crystal; symmetry; system; method; result
Zr3PdNiCuAl3; P-6; +0.75% biaxial strain in the (11-20) plane; r²SCAN; calculated band gap 0.0 eV
UCo₂In; No. 225; -; LDA; formation energy 0.0 eV/atom